DFT results

ZnBe4Te5 (space group I-4) by DFT (r2SCAN) => density 5.17 g/cm³, cohesive energy 3.28 eV/atom
FeCrTeO$_{6}$ (space group P4$_{2}$nm) by r2SCAN+U => net magnetic moment 0.22 μB per atom
K$_{2}$PbSi$_{3}$O$_{9}$ (space group P6$_{3}$/m) by hybrid DFT (HSE06) => calculated least direct gap 4.50 eV
LiCuP$_{2}$N$_{4}$ (space group C222$_{1}$) by hybrid DFT (HSE06) => calculated band gap 4.38 eV
Ta2MoC3 (space group I4/mmm) by DFT (r2SCAN) => shear modulus 208 GPa, Young's modulus 518 GPa
AgMo$_{3}$O$_{10}$ (space group P2/c) by r2SCAN+U => largest atomic moment 0.39 μB, magnetisation 0.00 T, lead of parallel spins over the best other order -44 meV per magnetic atom
Ca$_{2}$In$_{2}$O$_{5}$ (space group Pnma) by hybrid DFT (HSE06) => volume 14.2 Å³ per atom
HgAl$_{4}$(001) surface (space group P2$_{1}$/m) by the study of adsorption in HSE06 (starting from r2SCAN's structures) => adsorption energy of O by HSE06 2.78 eV
CdZn$_{2}$Sn$_{3}$N$_{6}$ (space group Pna2$_{1}$) by hybrid DFT (HSE06) => calculated band gap 1.15 eV
Cu$_{3}$Al$_{2}$ (space group I4/mmm) by DFT (r2SCAN) => formation energy -0.22 eV per atom [lab value: Cu3Al2 (phase not stated): formation enthalpy = -26.2 kcal/mol (298 K)]
BaSbF7 (space group P-1) by DFT (r2SCAN) => bulk modulus 31 GPa
BeGa$_{2}$O$_{4}$ (space group R$\bar{3}$) by derived from the study of a defect (r2SCAN, against HSE06's band edges), and from the study of self-trapping (r2SCAN, with the carrier's self-interaction removed) => cost of replacing a hole by a proton -1.37 eV
SrAu2O4 (space group I41/a) by DFT (r2SCAN) => formation energy -1.24 eV per atom
NiAlSi (space group F$\bar{4}$3m) by DFT (r2SCAN) => density 4.59 g/cm³, energy above competing phases -10 meV/atom, cohesive energy 4.83 eV/atom, states at Fermi level 0.33 per eV per atom
YbNi2As2 (space group P4/nmm), (201) surface, no spin by DFT (r2SCAN) => surface energy 0.99 J/m²
Nd$_{2}$PmPa$_{3}$O$_{12}$ (space group Fddd) by DFT (r2SCAN) => density 8.95 g/cm³, energy above competing phases 22 meV/atom
FeGa3O6 (space group P21/m) by r2SCAN+U => shear modulus 71 GPa, Young's modulus 187 GPa
barium pyroarsenate (Ba$_{2}$As$_{2}$O$_{7}$) (space group P$\bar{1}$) by a search for surface states (r2SCAN) => calculated reach of empty surface states into the gap 0.01 eV, calculated reach of filled surface states into the gap 0.21 eV, calculated part of the gap that surface states fill 0.23 eV
Hf$_{6}$TeO$_{14}$ (space group P$\bar{1}$) by DFT (r2SCAN) => density 9.29 g/cm³, energy above competing phases 41 meV/atom, cohesive energy 7.19 eV/atom
RhInSn$_{2}$ (space group Cmce) by DFT (r2SCAN) => density 8.51 g/cm³, energy above competing phases 92 meV/atom, cohesive energy 3.88 eV/atom, states at Fermi level 0.45 per eV per atom
W$_{3}$Ga (space group Pmna) by DFT (r2SCAN) => density 16.52 g/cm³, energy above competing phases 192 meV/atom, cohesive energy 6.52 eV/atom, states at Fermi level 0.39 per eV per atom
LuMgAlO$_{4}$ (space group Pnma) by DFT (r2SCAN) => net magnetic moment 0.00 μB per atom
Ca$_{2}$MgCdAs$_{2}$Te (space group R3m) by G0W0 with spin-orbit coupling => calculated band gap 1.87 eV
Cs$_{5}$Nb$_{14}$O$_{20}$(001) surface (space group I4/mmm) by DFT (PBEsol) => surface energy 0.04 J/m²